DSH predicts that ordered Cs0.25Rb0.25K0.5I (P2/m) has a calculated smallest direct gap of 6.557 eV. PET-OMAD-S (machine-learned potential) predicts that Al1 Au1 Zr1 (P63/mmc) has a volume per atom of 17.9 A^3/atom. DFT (LDA) predicts that Ag2 Au1 In1 (Pmmm) has a lowest Γ-point phonon frequency excluding acoustic modes (imaginary reported as negative) of 86.65 cm^-1. r2SCAN+D3(BJ) predicts that Bi1 Ga1 O6 S1 (P312) has a lowest Γ-point phonon frequency excluding acoustic modes (imaginary reported as negative) of 86.20 cm^-1, an orientationally averaged electronic relative permittivity ε_r,∞ of 4.721, a directionally averaged long-wavelength refractive index of 2.173 and an optical birefringence (extraordinary minus ordinary) of 0.055. DFT-r2SCAN gives Ag1 Au1 Ni3 Sn1 (R3m) a volume per atom of 14.9 A^3/atom. SevenNet-0 (machine-learned potential) gives In2Al3As3P2 (Imm2) a volume per atom of 24.4 A^3/atom. PET-MAD-S 1.6 (machine-learned potential) gives Cu1 Nb2 Sb3 (P-4m2) (uniaxially strained by +0.75% along [001]) a strain energy per atom of 0.546 meV atom⁻¹ and a uniaxial stress (tension positive) of 1.138 GPa. DFT-PBEsol gives SnGeS4 (P-42c) an E_form of -0.33 eV atom⁻¹. SOGGA11 predicts that ZrRu2Sn (Fm-3m) has a volume per atom of 17.0 A^3/atom. DFT-PBEsol gives F6 Lu1 Ni1 (R-3) (fixed LuRhF6 cell) a net magnetic moment μ of 0.12 μB/atom. DFT-PBEsol predicts that Cu2 Si1 (P4/nmm) (fixed Ni2Si cell) has a c-axis resistivity–mean free path product of 10.33 10⁻¹⁶ Ω m². r2SCAN+rVV10 predicts that La1 O6 Os1 Ra2 (Fm-3m) (remark: not the ground state) has a volume per atom of 16.1 A^3/atom. DFT-r2SCAN predicts that Li2 S1 Se2 Si1 (Imm2) (fixed Li2GeSSe2 cell) has a lowest Γ-point phonon frequency excluding acoustic modes (imaginary reported as negative) of 59.20 cm^-1. MACE-MPA-0 (machine-learned potential) predicts that Cr5 Ga2 Ti1 (P-4m2) has an E_form of -0.12 eV atom⁻¹. DFT-r2SCAN predicts that Al1 S4 W1 (Cmmm) (+3.6% [100]/[001] shear strain) (remark: without LO-TO splitting) has a top zone-centre optical mode of 452 cm^-1. DFT-PBEsol gives Co2Ni3Ag (P4/mmm) (-0.75% biaxial strain in the (001) plane) a density of electronic states g(E) within roughly 0.2 eV on either side of the Fermi level of 0.999 states/eV per atom, a spin polarisation near the Fermi level of -70.28 %, a highest spin magnetic moment among all atomic sites of 1.733 μ_B, a strain energy per atom of 0.866 meV atom⁻¹ and a half-trace of the in-plane stress tensor (compression negative) of -1.798 GPa. DFT-r2SCAN predicts that La3Ga2 (I4/mmm) (-1.5% biaxial strain in the (001) plane) has a lowest Γ-point phonon frequency excluding acoustic modes (imaginary reported as negative) of 39.54 cm^-1. MACE-MPA-0 (machine-learned potential) predicts that La1 O6 Pt1 Sb1 (P312) has a lowest Γ-point phonon frequency excluding acoustic modes (imaginary reported as negative) of 104.5 cm^-1. DFT-r2SCAN predicts that O2 Rb1 Sc1 (P63/mmc) (uniaxially strained by -2% along [1-100]) has a static dielectric constant ε_0 of 16.0. GLLB-SC predicts that ordered MgTe0.25Se0.75 (P-43m) has an electron effective mass m* of 0.27 m_e. DFT-PBEsol gives Au1 Sb1 Sn2 (C2/m) a volume per atom of 25.1 A^3/atom. PBEsol+DMFT predicts that Cr2AlB2 (Cmmm) has a largest lasting magnetic moment of any d shell in the paramagnetic regime of 0.242 μ_B, a largest instantaneous d-shell magnetic moment of 1.883 μ_B and a mass enhancement factor of 1.292. DFT-r2SCAN predicts that Co1 Nb5 (P4/mmm) has a density of electronic states g(E) within roughly 0.4 eV on either side of the Fermi level of 1.064 states/eV per atom and an ω_max(Γ) of the simulation cell of 236.1 cm^-1. DFT-PBEsol predicts that As1 Br2 Cd4 Sb1 (I-4) (fixed Cd4SbAsI2 cell) has a lowest Γ-point phonon frequency excluding acoustic modes (imaginary reported as negative) of 11.38 cm^-1. DFT-PBEsol gives Ag2 S2 Sr1 (P-3m1) a lowest Γ-point phonon frequency excluding acoustic modes (imaginary reported as negative) of 65.52 cm^-1. DFT-HSE06 predicts that Al1 Zn2 (I4/mmm) has a lowest Γ-point phonon frequency excluding acoustic modes (imaginary reported as negative) of 109.0 cm^-1. DFT-HSE06 gives S1 Sc2 (P63/mmc) a density of electronic states g(E) within roughly 0.2 eV on either side of the Fermi level of 1.218 states/eV per atom. PET-OMAD-S (machine-learned potential) predicts that Mo3 Nb2 (R-3m) (at 4 GPa) (remark: without LO-TO splitting) has a top zone-centre optical mode of 245 cm^-1. SCAN predicts that B2 PdAl (+2.25% [110]/[001] shear strain) has a density of electronic states g(E) within roughly 0.2 eV on either side of the Fermi level of 0.298 states/eV per atom, a mean Fermi velocity ⟨v_F⟩ of 10.89 10⁵ m/s, a strain energy per atom of 2.091 meV atom⁻¹ and a stress in shear of 2.197 GPa. HSE06+D3 predicts that boron triiodide (P63/m) (at 4 GPa) (remark: without LO-TO splitting) has a top zone-centre optical mode of 727 cm^-1. DFT-r2SCAN predicts that niobium monosulfide (P-6m2) has a density of electronic states g(E) within roughly 0.4 eV on either side of the Fermi level of 0.575 states/eV per atom, a Hill-averaged shear modulus G_H of 106.7 GPa, a Young's modulus E in the Hill approximation of 269.3 GPa, an elastic constant C11 of 299.8 GPa, an elastic constant C12 of 113.6 GPa and an elastic constant C13 of 124.8 GPa. DFT-PBEsol gives Al3 Ga3 P2 Sb4 (P3m1) (remark: without LO-TO splitting) a top zone-centre optical mode of 414 cm^-1.